[r2SCAN meta-GGA] tetragonal YPd6Zn (space group P4/mmm, no. 123): states at the Fermi level = 0.90 per eV per atom
[r2SCAN meta-GGA] rhombohedral CoPt2Al4 (space group R-3m, no. 166): elastic constant (C11) = 278 GPa, elastic constant (C12) = 102 GPa, elastic constant (C13) = 94.5 GPa, elastic constant (C33) = 281 GPa, elastic constant (C44) = 83.1 GPa, elastic constant (C14) = -8.0 GPa